Computed values

formula	symmetry	case	method	atomic volume [Å^3/atom]
fcc Ar	Fm-3m	at 3 GPa	PET-OMat-S+D3(BJ) (machine-learned potential)	31.6